Computed values

When the reaction RuO(dmpd)* → Ru(dmpd)* + O* on Ru(10-15) (dmpd: 2,4-dimethylpentadienyl) is calculated with harmonic transition-state theory on optB88-vdW//rev-vdW-DF2 (remark: the same calculation in rev-vdW-DF2 missed its lab check on barriers; the barrier may be too low, as DFT didn't follow the whole path), the log10 of the forward rate constant in s⁻¹ (200 °C) is 8.3, the log10 of the forward rate constant in s⁻¹ (300 °C) is 9.0, the log10 of the forward rate constant in s⁻¹ (400 °C) is 9.6 and the log10 of the backward rate constant in s⁻¹ (300 °C, per site at unit coverages) is 4.2.